triclinic Al5GaN5As (space group P1) | PBEsol | hole conductivity effective mass (directional harmonic mean): 0.726 mₑ
orthorhombic GaTaO4 (space group Imm2) | SevenNet-0 (machine-learned potential) | ΔE vs. Cmmm order: 27.56 meV atom⁻¹